First-principles data

Crystal, Case, Theory, Remark, Quadrupole coupling C_Q of ⁶⁷Zn [MHz]
InGaZnO₄ in the amorphous phase, "Zn atom (bonded to 4 O; 3.34 Å from the defect) at interstitial H (charge -1; as a hydroxyl; nearest metals Ga at 2.2 Å, Zn at 2.3 Å, Ga at 2.7 Å, Ga at 2.7 Å and In at 3.0 Å)", HSE06 on r2SCAN geometries, "such values missed their lab check; a learned potential made the glass; metals trap two of the electrons, and in HSE06 such forms are almost never as stable as charge +1", -15.8